DFT results

orthorhombic ordered In0.5Ga1.5NAs (space group Fmm2, No. 42) | PET-OMat-S (machine-learned potential) | GH 41.58 GPa | Young's modulus (Voigt–Reuss–Hill average) 107.4 GPa | maximum zone-centre vibrational frequency of the computational cell 488.7 cm⁻¹ | mixing energy relative to Ga2NAs and In2NAs in the P-4m2 structure 5.530 meV/atom | Poisson's ratio (Voigt–Reuss–Hill average) 0.291 | Vickers hardness (empirical model) 6.278 GPa
cubic NdB6 (space group Pm-3m, No. 221), (110) surface, 8.7 Å thick layer | DFT-PBEsol | electronic DOS in a window of about ±0.2 eV centered on the Fermi energy 0.927 states/eV per atom | spin polarization near EF 70.08 % | maximum atom-resolved spin moment 3.282 μ_B
In6Ga2PAs7 (space group Pm), neutral Li interstitial, 32-atom cell | DFT (r2SCAN) | maximum host-atom displacement 0.085 Å
2H-WTe2 (space group P63/mmc, No. 194), two-dimensional crystal, N = 2 layers | DFT-PBE | valence band maximum below the vacuum level 4.57 eV